At the HSE06@PBE level, a ZnMg2Si3N6(010) slab (space group Cm) (film thickness 9.2 Å) shows a calculated electronic band gap of 2.69 eV.
According to GGA-PBEsol, P at the Si position (site 2 of 2) in ordered Ge0.75Si0.25 (space group P3m1) (sublattice concentration 1/8) has a unit-cell edge length a of 3.971 angstrom, a length of lattice vector c of 12.99 angstrom, a mean distance between the dopant and its 4 nearest neighbours of 2.433 angstrom and a volume change per atom of -0.034 %.
According to GGA-PBE, the (11-20) surface of SiGe (space group P3m1) (4.0 Å film, hydrogen-capped) has a z_max − z_min of the non-H nuclei in the slab of 1.949 angstrom and a minimum interatomic distance excluding H atoms of 2.350 angstrom.
At the GGA-PBE level, the (0001) surface of Ti2O3 (space group R-3c) (9.2 Å film) shows a work function Φ of 2.97 eV. Experimentally, Ti2O3 (R-3c) has a work function of 3.9 eV (single crystal, (10-12) face, UHV cleaved).
According to GGA-PBEsol, a neutral Au vacancy in L12 Pd3Au (space group Pm-3m) (32-atom cell, Au-rich) (remark: doubtful: it includes the strain energy of another functional's geometry) has an energy of formation of 1.98 eV.
According to PET-OMAD-S (machine-learned potential), Zn at the Mg position (next to 3 Ge and 9 Mg) in Mg5Ge (space group R32) (sublattice concentration 1/20) has an energy of substitution of 0.04 eV.
At the GGA-PBEsol level, Zn4Li4Sb3P (space group P-43m) shows a volume of 19.4 A^3/atom.
According to PBE+D3(BJ), a nanosheet of SnSSe (space group Cm) (1L) has a calculated direct gap E_g,dir of 0.946 eV.
According to r²SCAN+SOC, a neutral Si monovacancy (next to 3 Ge, 5 Mo and 2 Si) in Mo3GeSi5 (space group Fmm2) (27 atoms per supercell) has an electronic DOS in a window of about ±0.4 eV centered on the Fermi energy of 0.381 states/eV per atom.
According to GGA-PBEsol, Rh2LiSi2 (space group P4/mbm) has an electronic DOS in a window of about ±0.4 eV centered on the Fermi energy of 0.255 states/eV per atom.
At the LDA level, a VTiGe4(110) slab (space group F222) (film thickness 8.6 Å) shows an electronic DOS in a window of about ±0.2 eV centered on the Fermi energy of 0.660 states/eV per atom, a near-E_F spin polarization of 9.96 % and a max. atomic spin moment m_s of 1.798 μ_B.
According to GGA-PBEsol, the (10-10) surface of PtSeTe (space group P-3m1) (6.8 Å film) has a surface energy σ of 0.54 J/m^2.
According to PBE+D3(BJ), Sb at the Se position in GaInSSe (space group R3m) (sublattice concentration 1/7) has an energy of substitution of 1.71 eV.
At the TPSS level, Mg2SiGeO6 (space group Cm) (remark: doubtful: it includes the strain energy of another functional's geometry) shows a ΔH_mix relative to MgGeO3 (C2/m) and MgSiO3 (C2/m) of 15.76 meV atom⁻¹.
According to r²SCAN+rVV10, a neutral Te monovacancy (site 7 of 7) in ScGeBi3Te7 (space group P3m1) (36 atoms per supercell) has an average outward displacement of the defect's nearest neighbors of 0.281 angstrom and a largest displacement magnitude among host-lattice atoms of 0.287 angstrom.
At the PET-OMat-S+D3(BJ) (machine-learned potential) level, a nanosheet of MoSeTe (space group P-3m1) (thickness of 2 layers) shows a cleaving energy of 0.54 J/m^2.
At the revPBE level, the (10-10) surface of Mn3Ir (space group P63/mmc) (8.8 Å film) (remark: doubtful) shows an electronic DOS in a window of about ±0.2 eV centered on the Fermi energy of 0.981 states/eV per atom.
At the GGA-PBEsol level, a Ni2Pt2GeSi(11-20) slab (space group P3m1) (film thickness 5.9 Å) shows an electronic DOS in a window of about ±0.2 eV centered on the Fermi energy of 0.685 states/eV per atom.
According to GGA-PBE, In2SiGeO7 (space group Imma) has a S-wave velocity of the polycrystalline material of 3.558 km s⁻¹ and an elastic Debye temperature θ_D of 543.7 K.
At the LDA level, a GeTiO4(100) slab (space group Cmmm) (film thickness 9.7 Å) shows an E_vac − E_CBM of 6.96 eV.
At the r²SCAN level, a (0001)-cut slab of Fe3Re (~10 Å slab cut parallel to the {0001} planes of the hexagonal parent structure) (remark: doubtful) shows a work function Φ of 5.22 eV.
According to HSE06@PBE, ordered Na1.5Li1.5Bi (space group P-6m2) has a calculated maximum bandgap in the neighbourhood of the Fermi energy of 0.606 eV and a calculated gap between the highest occupied and lowest unoccupied levels of 0.606 eV.
At the LDA level, a TiZrPb2O6(010) slab (space group Amm2) (film thickness 4.0 Å) shows an E_vac − E_CBM of 3.86 eV.
According to GGA-PBEsol, the (010) surface of InGaAlP3 (space group Imm2) (9.9 Å film) has a surface energy σ of 0.85 J/m^2.